First-principles data

RPBE run on cubic PrFe4P12 in Im-3, no. 204 (remark: 4f moments left out) finished: spin magnetic moment of Fe = 0.00 μB